{"compound": "SiO2 film on the Si(001) substrate in model 3", "system": "Si atom (bonded to 4 Si at 2.34 to 2.35 Å; 2.6 Å from the defect's centre; 8.8 Å into the Si from the interface) at interstitial H (charge -1; 8.9 Å into the Si from the interface) in a stack", "method": "PBEsol ΔSCF on HSE06 geometries", "remark": "atoms' shifts narrowly missed their lab check; one small model of the interface; the frozen core made Si's shifts 12% too large in test molecules", "Si 2p BE shift vs. the same atom without the defect [eV]": -0.52, "initial-state contribution to the Si 2p core-level shift relative to the same atom without the defect [eV]": -0.48, "screening part of the defect-induced Si 2p core-level shift (same atom, with vs. without the defect) [eV]": -0.04}